Simulation summary

## CaIn2S4 [Cccm]
DFT-r2SCAN results
lowest optical phonon frequency at Γ (imaginary shown as negative): 47.16 1/cm
directionally averaged lattice thermal conductivity κL at room temperature: 1.578 W m⁻¹ K⁻¹
isotopically pure lattice thermal conductivity κ_pure at room temperature, averaged over x, y and z: 1.583 W m⁻¹ K⁻¹

## VNi [P2₁/m], +0.8% uniaxial strain along [010]
SevenNet-l3i5 (machine-learned potential) results
remark: without LO-TO splitting
highest Γ-point phonon frequency: 274 1/cm

## La₂CdPbO₄Br₂ [Amm2]
DFT-r2SCAN results
calculated VBM–CBM gap: 2.52 eV

## AuFeO₂ [R3̄m]
SevenNet-0 (machine-learned potential) results
average volume per atom: 13.0 Å³/atom

## Ba3SrGa4Si4 [P-6m2], -0.75% uniaxial strain along [0001]
MS-PBEl results
density of states within about 0.4 eV of the Fermi energy: 0.429 states/eV per atom
ΔE vs. the undeformed cell: 0.421 meV per atom
uniaxial stress σ (positive in tension): -0.546 GPa

## Nb₂TiSiC₄ [P3m1]
DFT-HSE06 results
remark: without LO-TO splitting
highest Γ-point phonon frequency: 751 1/cm

## YCuMnGe₂ [I4̄m2], -1.5% uniaxial strain along [110]
DFT-HSE06 results
remark: without LO-TO splitting
highest Γ-point phonon frequency: 259 1/cm

## Cs2GaCl5 [I4mm]
r²SCAN+D4 results
remark: doubtful
hole effective mass (harmonic mean over directions): 2.721 m_0

## Cs2AuCdI [P4/nmm], at 4 GPa
DFT-HSE06 results
lowest optical phonon frequency at Γ (imaginary shown as negative): 11.82 1/cm

## NaCl-type BAs
RPA@r²SCAN results
formation energy from the elements: 0.86 eV per atom

## InAl₄P₄Sb [R3m]
DFT-r2SCAN results
hole effective mass (harmonic mean over directions): 0.293 m_0

## K₂PtSe₂ [Immm], +0.75% shear strain between [100] and [010]
DD-PBE0 results
calculated VBM–CBM gap: 2.20 eV